Calculated properties

r²SCAN+rVV10 gives tetragonal Gd<sub>4</sub>Te<sub>7</sub> (P-4m2) a bulk elastic modulus of 60 GPa.
r²SCAN, from the Fermi surface predicts that rhombohedral InSnO<sub>2</sub> (R-3m) has an average Drude plasma frequency of 5.79 eV.
HSE06 predicts that cubic K<sub>6</sub>SrCl<sub>8</sub> (Fm-3m) has a calculated bandgap of 6.51 eV.
r2SCAN gives Mg4TiN4 (P-1) a heat of formation of -1.17 eV per atom.
r²SCAN+U+rVV10 predicts that Cr2WO6 (Pbcn) has a bulk elastic modulus of 198 GPa.
r2SCAN predicts that hexagonal Y<sub>2</sub>Ir<sub>9</sub>B<sub>6</sub> (P6/mmm) has a density of 13.98 g cm⁻³, an energy relative to the most stable decomposition products of -45 meV/atom, an energy of cohesion of 7.10 eV per atom and a Fermi-level density of states of 0.21 per eV per atom.
HSE06 predicts that rhombohedral AgAsO<sub>3</sub> (R-3) has a hole Fermi surface complexity factor (HSE06) of 9.8, a HSE06 hole effective mass along the lightest direction of 1.03 mₑ, a HSE06-calculated hole mass m<sub>h</sub> along the highest-mass direction of 2.45 mₑ, a smallest HSE06-calculated vertical energy distance from the hole band to the next band near the VB edge of 0.00 eV, an assured HSE06 complexity factor for holes of 5.8 and an assured m*<sub>DOS</sub>,h (HSE06) of 5.32 mₑ.
HSE06 with spin-orbit coupling where it matters, at 300 K gives orthorhombic strontium zincate (SrZnO<sub>2</sub>) (Pnma) a conduction-band DOS effective mass from HSE06 of 0.35 mₑ.
r2SCAN gives the (110) orthorhombic Pd<sub>4</sub>GeSb surface (Pnma) an electron work function of 4.63 eV.
Boltzmann equation in r²SCAN+rVV10, with Zn's mass set to 24.3 gives cubic zinc telluride (ZnTe) (F-43m) (temperature: 300, grain: 20, mass of: Zn, mass: 24.3) a Tr(κ<sub>ph</sub>)/3 at T = 300 K from the phonon Boltzmann equation at the r2SCAN level, with one atomic species assigned a different mass of 26.25 W/m·K, a maximum directional κ<sub>L</sub> at 300 K from the r2SCAN phonon Boltzmann transport equation with one element's mass modified of 26.25 W/m·K, a smallest principal component of the lattice thermal conductivity tensor at 300 K from the Boltzmann transport equation with r²SCAN and a modified mass for one element of 26.25 W/m·K, a κ<sub>lat</sub> anisotropy ratio (max/min) at 300 K from the r2SCAN phonon BTE with mass substitution on a single element of 1.00, an orientationally averaged lattice thermal conductivity κ<sub>l</sub> at 300 K with monoisotopic elements and mass substitution on one species (Peierls–Boltzmann equation, r2SCAN) of 28.85 W/m·K and a mean fractional linewidth ⟨Γ/ω⟩ at T = 300 K from the phonon BTE (r2SCAN, one element assigned a different mass) of 0.60 %.
r²SCANh predicts that monoclinic Na<sub>3</sub>B<sub>3</sub>As<sub>2</sub>O<sub>9</sub> (P2<sub>1</sub>/c) (remark: without LO-TO splitting) has a highest optical phonon frequency at Γ of 1556 cm⁻¹.
HSE06 gives monoclinic ordered In<sub>0.75</sub>Al<sub>0.25</sub>N (Cm) a total magnetic moment per atom of 0.00 Bohr magnetons per atom.
r2SCAN predicts that Zr8O3N2 (R-3m) has a calculated bandgap of 0.00 eV.
HSE06 gives monoclinic Ba<sub>3</sub>RuO<sub>6</sub> (P2<sub>1</sub>/c) a calculated bandgap of 1.36 eV.
r2SCAN predicts that monoclinic Na<sub>2</sub>BaSi<sub>2</sub>O<sub>6</sub> (P2<sub>1</sub>) has an elastic shear modulus of 30 GPa and a Young's modulus (Y) of 79 GPa.
r2SCAN gives the (101) surface of tetragonal ethenetetracarbonitrile (C<sub>6</sub>N<sub>4</sub>) (P4<sub>2</sub>/mnm) a surface energy γ of 0.08 J m-2.
r²SCANh gives stoiberite (Cu<sub>5</sub>V<sub>2</sub>O<sub>10</sub>) (remark: the magnetic order is undecided) a site magnetic moment (max.) of 0.72 Bohr magnetons, a magnetisation μ<sub>0M</sub> of 0.06 T and a ferromagnetic stabilization energy relative to the lowest competing magnetic order of -7 meV per magnetic atom.
r²SCAN+rVV10 gives tetragonal Ag<sub>2</sub>MgSnTe<sub>4</sub> (I-42m) a max. principal κ<sub>L</sub> (300 K, BTE, r2SCAN) of 1.07 W/m·K.
Boltzmann equation in the hybrid HSE06 gives rhombohedral Y<sub>3</sub>MoO<sub>6</sub> (R-3) (remark: without scattering by spins) a HSE06 Boltzmann-transport lattice thermal conductivity anisotropy (highest/lowest direction) at 300 K of 1.20, a LTC in the most thermally resistive direction at 300 K from the phonon Boltzmann equation at the HSE06 level of 12.72 W/m·K and an average lattice thermal conductivity at 300 K (HSE06) of 14.41 W/m·K.
r2SCAN predicts that perovskite LuGaO3 (Pnma) (temperature: 300) has a lattice contribution to the c-axis thermal conductivity at 300 K from Boltzmann transport theory at the r2SCAN level of 6.62 W/m·K.
r2SCAN predicts that monoclinic Ta<sub>2</sub>Nb<sub>2</sub>C<sub>3</sub> (C2/m) has an elastic shear modulus of 157 GPa and a Young's modulus (Y) of 394 GPa.
r²SCAN, at 300 K with vibrations predicts that monoclinic CrMnSi<sub>2</sub> (P2<sub>1</sub>) has a r2SCAN volume at 300 K including vibrational effects of 12.02 Å³ per atom.
r2SCAN gives Y2Ge (Pnma) an elastic shear modulus of 39 GPa and a Young's modulus (Y) of 99 GPa.
r²SCAN+U predicts that the (111) surface of NiNb2O6 (P42/mnm) has a surface energy γ of 1.17 J m-2.